{"formula": "sapphire (alumina)", "case": "point defect Ge_Al, charge state -3, off-center Ge, free-carrier scattering neglected, defect concentration 1×10²⁰ cm⁻³, directionally averaged", "xc": "PBEsol (partly with r²SCAN force constants) + T-matrix and Boltzmann transport", "remark": "the same calculation in r2SCAN missed its lab check on dopants that give free carriers; the defect's scattering is probably a little low; may not be converged in the phonon mesh", "lattice thermal conductivity (T = 300 K, boundary mean free path Λb = 20 nm) [W/(m K)]": 8.78, "lattice thermal conductivity (T = 300 K, boundary mean free path Λb = 100 nm) [W/(m K)]": 12.5, "lattice thermal conductivity (T = 300 K, boundary mean free path Λb = 1000 nm) [W/(m K)]": 17.1}
{"formula": "indium phosphide", "case": "point defect O_P, charge +1, defect conc. 1E20 cm-3, w/o free-carrier scattering", "xc": "HSE06 (partly with r²SCAN force constants) + T-matrix and Boltzmann transport", "remark": "the same calculation in r2SCAN missed its lab check on dopants that give free carriers; the defect's scattering is probably a little low; the change in the bonds probably reaches beyond the atoms calculated", "lattice thermal conductivity (T = 300 K, boundary mean free path Λb = 20 nm) [W/(m K)]": 4.48, "lattice thermal conductivity (T = 300 K, boundary mean free path Λb = 100 nm) [W/(m K)]": 11.4, "lattice thermal conductivity (T = 300 K, boundary mean free path Λb = 1000 nm) [W/(m K)]": 26.9}
{"formula": "gallium arsenide", "case": "point defect Ca_Ga, charge -1, defect conc. 1E20 cm-3, w/o free-carrier scattering", "xc": "PBEsol (partly with r²SCAN force constants) + T-matrix and Boltzmann transport", "remark": "the same calculation in r2SCAN missed its lab check on dopants that give free carriers; the defect's scattering is probably a little low; from a small supercell, whose images affect the defect strongly", "lattice thermal conductivity (T = 300 K, boundary mean free path Λb = 20 nm) [W/(m K)]": 4.72, "lattice thermal conductivity (T = 300 K, boundary mean free path Λb = 100 nm) [W/(m K)]": 8.38, "lattice thermal conductivity (T = 300 K, boundary mean free path Λb = 1000 nm) [W/(m K)]": 12.4}
{"formula": "indium gallium zinc oxide", "sg": "#160", "case": "point defect Fe_Zn, modeled as ordered, 1 x 10^20 defects per cm^3 of charge +1 and 5 unpaired spins, ignoring phonon scattering by free carriers, mean over all directions", "xc": "PBEsol (partly with r²SCAN force constants) + T-matrix and Boltzmann transport", "remark": "the same calculation in r2SCAN missed its lab check on dopants that give free carriers; leaves out scattering by the defect's spin or reorientation; the real, disordered material conducts heat much less well", "phonon thermal conductivity at room temperature with the defect's mass mismatch but unchanged force constants [W/(m K)]": 23.1}